Crystal; Symmetry; Method; Volume [Å³/atom]
AgPd7Al; Imm2; r2SCAN; 15.0